DFT results

Q: What does DD-r²SCAN give for C at the O position in ordered Hf$_{0.5}$Zr$_{0.5}$O$_{2}$ [#7] (on the O sublattice with 2 Hf and 2 Zr neighbours, average bond length 2.19 Å, total magnetization 0 μB for q = +2 and 1 μB for q = +1, in a metastable structure at q = +1) (remark: it has rearranged away from the named sites; one charge is never the lowest (negative U))?
A: The ΔQ in the one-dimensional configuration coordinate diagram (+2/+1) is 3.32 amu^½ Å and the max. atomic displacement, +2/+1 is 0.22 Å.

Task: estimate the HSE06 result for Bi on Zr's site in monoclinic ZrO2 [P21/c] (net spin 1 μB at charge 0 and 0 μB at charge -1) (remark: one charge is never the lowest (negative U)).
Answer: ΔQ in the one-dimensional configuration coordinate diagram (0/-1) 1.35 amu^½ Å and max. atomic displacement, 0/-1 0.13 Å

Task: estimate the HSE06 result for interstitial O atom in the vicinity of the a-Hf$_{0.5}$Zr$_{0.5}$O$_{2}$/a-SiO$_{2}$ interface (on the a-Hf$_{0.5}$Zr$_{0.5}$O$_{2}$ side, 1.2 Å from interface 1, bonds to Zr: 3 at charge +1, 3 at charge -2) (remark: one site in one model; a metastable level; includes a wider rearrangement of the stack; the defect moves or rebonds away from this site; not converged with the cell's size; this method missed its lab check; includes rebonding).
Answer: ΔQ = (Σ m$_{i}$ ΔR_i²)^½ between charge states 0 and -1 6.2 amu^½ Å

Q: What does HSE06 give for Sb at the N position in wurtzite AlN (total magnetic moment 3 μB for q = +3 and 2 μB for q = +2) (remark: the spin is unsure)?
A: The ΔQ in the one-dimensional configuration coordinate diagram (+3/+2) is 1.49 amu^½ Å and the max. atomic displacement, +3/+2 is 0.10 Å.

Q: What does DD-r²SCAN give for the N vacancy complexed with Al at the Si position in β-Si$_{3}$N$_{4}$ [#176] (at the N site with 3 Si neighbors (average distance 1.73 Å), spin moment 1 μB in the +1 charge state and 0 μB in the 0 charge state) (remark: one charge is never the lowest (negative U))?
A: The ΔQ in the one-dimensional configuration coordinate diagram (+1/0) is 3.00 amu^½ Å and the max. atomic displacement, +1/0 is 0.32 Å.

Task: estimate the DD-r²SCAN result for C at the O position in A-La$_{2}$O$_{3}$ (total magnetic moment 1 μB for q = -1 and 0 μB for q = -2).
Answer: ΔQ in the one-dimensional configuration coordinate diagram (-1/-2) 2.15 amu^½ Å and max. atomic displacement, -1/-2 0.06 Å

Task: estimate the HSE06 result for substitutional Te complexed with substitutional Al in Si-I (total magnetic moment 0 μB for q = +1 and 1 μB for q = 0) (remark: depends on the cell's size).
Answer: ΔQ in the one-dimensional configuration coordinate diagram (+1/0) 0.84 amu^½ Å and max. atomic displacement, +1/0 0.06 Å

Task: estimate the r²SCAN result for substitutional Li in C [#227] (total magnetic moment 2 μB for q = +1 and 3 μB for q = 0) (remark: the spin is unsure).
Answer: ΔQ in the one-dimensional configuration coordinate diagram (+1/0) 1.59 amu^½ Å and max. atomic displacement, +1/0 0.54 Å

Q: What does HISS give for the O vacancy complexed with Mg at the Zn position in zincite (ZnO) (total magnetic moment 1 μB for q = +1 and 0 μB for q = 0) (remark: one charge is never the lowest (negative U); the pair isn't bound at some charges)?
A: The ΔQ in the one-dimensional configuration coordinate diagram (+1/0) is 5.21 amu^½ Å and the max. atomic displacement, +1/0 is 0.34 Å.

Task: estimate the DD-r²SCAN result for the N vacancy complexed with Fe at the Ga position in wurtzite GaN [#186] (μ$_{tot}$(q = +3) = 5 μB, μ$_{tot}$(q = +2) = 4 μB, q = +2 in a metastable atomic configuration).
Answer: ΔQ in the one-dimensional configuration coordinate diagram (+3/+2) 4.86 amu^½ Å and max. atomic displacement, +3/+2 0.56 Å

Q: What does HSE06 give for Mo on Al's site in alpha-Al2O3 [R-3c] (net spin 2 μB at charge +1 and 3 μB at charge 0)?
A: The ΔQ in the one-dimensional configuration coordinate diagram (+1/0) is 0.90 amu^½ Å and the max. atomic displacement, +1/0 is 0.08 Å.

Task: estimate the HSE06 result for Rh at the Ti position in rutile (TiO$_{2}$) (magnetic moment 2 μB in charge state +1 and 1 μB in charge state 0, metastable configuration in charge states +1 and 0) (remark: depends on the cell's size).
Answer: ΔQ in the one-dimensional configuration coordinate diagram (+1/0) 2.08 amu^½ Å and max. atomic displacement, +1/0 0.11 Å

Q: What does r²SCAN give for C at the B position in h-BN (total magnetic moment 0 μB for q = +1 and 1 μB for q = 0)?
A: The ΔQ in the one-dimensional configuration coordinate diagram (+1/0) is 0.63 amu^½ Å and the max. atomic displacement, +1/0 is 0.13 Å.

Q: What does HISS give for Sb at the Cd position in zinc-blende CdTe (total magnetic moment 1 μB for q = +2 and 0 μB for q = +1)?
A: The ΔQ in the one-dimensional configuration coordinate diagram (+2/+1) is 3.15 amu^½ Å and the max. atomic displacement, +2/+1 is 0.10 Å.

Q: What does HISS give for the Mg vacancy in rock-salt MgO (total magnetic moment 2 μB for q = 0 and 1 μB for q = -1)?
A: The ΔQ in the one-dimensional configuration coordinate diagram (0/-1) is 1.70 amu^½ Å and the max. atomic displacement, 0/-1 is 0.16 Å.

Q: What does HSE06 give for the O vacancy in bromellite (BeO) (μ$_{tot}$(q = -3) = 1 μB, μ$_{tot}$(q = -4) = 0 μB, q = -3 in a metastable atomic configuration) (remark: one charge is never the lowest (negative U); the same atoms are lower as another defect; an unsure charge correction)?
A: The ΔQ in the one-dimensional configuration coordinate diagram (-3/-4) is 2.56 amu^½ Å and the max. atomic displacement, -3/-4 is 0.72 Å.

Task: estimate the r²SCAN result for C on Si's site next to interstitial F in 4H-SiC [P63mc] (on the hexagonal site of Si, net spin 1 μB at charge 0 and 0 μB at charge -1, in a metastable form at charge -1) (remark: one charge is never the lowest (negative U); the pair isn't bound at some charges).
Answer: ΔQ in the one-dimensional configuration coordinate diagram (0/-1) 2.14 amu^½ Å and max. atomic displacement, 0/-1 0.34 Å

Q: What does DD-r²SCAN give for Be at the Ga position in monoclinic Ga$_{2}$O$_{3}$ (at the Ga site with 4 O neighbors (average distance 1.84 Å), spin moment 2 μB in the +1 charge state and 1 μB in the 0 charge state) (remark: the same atoms are lower as another defect)?
A: The ΔQ in the one-dimensional configuration coordinate diagram (+1/0) is 2.80 amu^½ Å and the max. atomic displacement, +1/0 is 0.23 Å.

Q: What does HSE06 give for interstitial O atom in the vicinity of the a-HfO$_{2}$/a-SiO$_{2}$ interface (distance to interface 1 = 4.0 Å, in a-SiO$_{2}$, CN(O) = 2 at q = +2, CN(Hf) = 3 at q = -2) (remark: one site in one model; the defect moves or rebonds away from this site; not converged with the cell's size; its depth differs with its charge; this method missed its lab check; includes rebonding)?
A: The ΔQ = (Σ m$_{i}$ ΔR_i²)^½ between charge states 0 and -2 is 24.4 amu^½ Å.

Task: estimate the HISS result for H in an interstitial position complexed with Ga on the As site in cubic GaAs (total magnetic moment 1 μB for q = 0 and 0 μB for q = -1).
Answer: ΔQ in the one-dimensional configuration coordinate diagram (0/-1) 2.36 amu^½ Å and max. atomic displacement, 0/-1 0.14 Å

Task: estimate the r²SCAN result for Mg on Ge's site in α-quartz GeO2 [P3121] (net spin 1 μB at charge +1 and 0 μB at charge 0) (remark: it has rearranged away from the named sites; the same atoms are lower as another defect).
Answer: ΔQ in the one-dimensional configuration coordinate diagram (+1/0) 2.79 amu^½ Å and max. atomic displacement, +1/0 0.26 Å

Q: What does r²SCAN give for F on O's site next to interstitial H in α-quartz SiO2 [P3221] (net spin 1 μB at charge +1 and 0 μB at charge 0) (remark: one charge is never the lowest (negative U))?
A: The ΔQ in the one-dimensional configuration coordinate diagram (+1/0) is 5.55 amu^½ Å and the max. atomic displacement, +1/0 is 0.72 Å.

Q: What does HISS give for Si at the Y position in cubic Y$_{2}$O$_{3}$ (6-coordinate Y site, mean Y–O bond length 2.28 Å, spin-only moments 0 μB (charge -1) and 1 μB (charge -2), charge -1 in a higher-lying local minimum) (remark: it has rearranged away from the named sites)?
A: The ΔQ in the one-dimensional configuration coordinate diagram (-1/-2) is 2.46 amu^½ Å and the max. atomic displacement, -1/-2 is 0.15 Å.

Q: What does HSE06 give for Au at the In position in bixbyite In$_{2}$O$_{3}$ (6-coordinate In site, mean In–O bond length 2.18 Å, spin-only moments 1 μB (charge +1) and 0 μB (charge 0), charge 0 in a higher-lying local minimum) (remark: one charge is never the lowest (negative U))?
A: The ΔQ in the one-dimensional configuration coordinate diagram (+1/0) is 2.89 amu^½ Å and the max. atomic displacement, +1/0 is 0.36 Å.

Q: What does HSE06 give for Pt at the Ga position in zinc-blende GaP [#216] (total magnetic moment 1 μB for q = 0 and 0 μB for q = -1) (remark: the spin is unsure)?
A: The ΔQ in the one-dimensional configuration coordinate diagram (0/-1) is 3.28 amu^½ Å and the max. atomic displacement, 0/-1 is 0.17 Å.

Q: What does HSE06 give for Al at the Si site near the SiO$_{2}$-on-Al$_{0.25}$Ga$_{0.75}$N polar-face interfaces (N-face (000$\bar{1}$) Al$_{0.25}$Ga$_{0.75}$N/a-SiO$_{2}$ interface 2, site 1.3 Å into the SiO$_{2}$, bonded to 1 N + 3 O) (remark: one site in one model; involves a charge at which the stack's own anions bond to each other; this method missed its lab check; includes rebonding)?
A: The ΔQ = (Σ m$_{i}$ ΔR_i²)^½ between charge states +1 and 0 is 12.4 amu^½ Å.

Q: What does r²SCAN give for F in an interstitial position complexed with W at the In position in InGaZnO$_{4}$ [#10] (cation-ordered structure, In site coordinated by 6 O, average distance 2.19 Å, total magnetic moment 0 μB for q = +2 and 1 μB for q = +1, metastable configuration for q = +1)?
A: The ΔQ in the one-dimensional configuration coordinate diagram (+2/+1) is 2.55 amu^½ Å and the max. atomic displacement, +2/+1 is 0.15 Å.

Q: What does r²SCAN give for Cu at the Sn position in cassiterite (SnO$_{2}$) (total magnetic moment 3 μB for q = 0 and 2 μB for q = -1) (remark: the spin is unsure)?
A: The ΔQ in the one-dimensional configuration coordinate diagram (0/-1) is 0.69 amu^½ Å and the max. atomic displacement, 0/-1 is 0.02 Å.

Q: What does HISS give for S on O's site next to a vacancy of O in monoclinic HfO2 [P21/c] (on the O site with 3 Hf neighbours at a mean 2.08 Å and the O site with 3 Hf neighbours at a mean 2.08 Å, net spin 1 μB at charge +3 and 0 μB at charge +2, in a metastable form at charge +2) (remark: it has rearranged away from the named sites; one charge is never the lowest (negative U))?
A: The ΔQ in the one-dimensional configuration coordinate diagram (+3/+2) is 2.93 amu^½ Å and the max. atomic displacement, +3/+2 is 0.26 Å.

Q: What does HISS give for a vacancy of Ge next to a vacancy of Ge in diamond-cubic Ge [Fd-3m] (net spin 2 μB at charge -2 and 1 μB at charge -3) (remark: the spin is unsure)?
A: The ΔQ in the one-dimensional configuration coordinate diagram (-2/-3) is 4.69 amu^½ Å and the max. atomic displacement, -2/-3 is 0.22 Å.

Q: What does DD-r²SCAN give for Ti on Ga's site in zinc-blende GaSb [F-43m] (net spin 1 μB at charge 0 and 2 μB at charge -1)?
A: The ΔQ in the one-dimensional configuration coordinate diagram (0/-1) is 1.40 amu^½ Å and the max. atomic displacement, 0/-1 is 0.03 Å.

Task: estimate the HSE06 result for interstitial K near the interface of Si4O5N2 on Si(001) (0.3 Å into the Si from interface 2, bonded to 1 H + 2 N + 6 O at charge +1, bonded to 1 H + 2 N + 2 O + 2 Si at charge -1) (remark: one site in one model; one charge is only metastable; includes a wider rearrangement of the stack; its depth differs with its charge; this method missed its lab check; includes rebonding).
Answer: ΔQ = (Σ m$_{i}$ ΔR_i²)^½ between charge states +1 and -1 23.1 amu^½ Å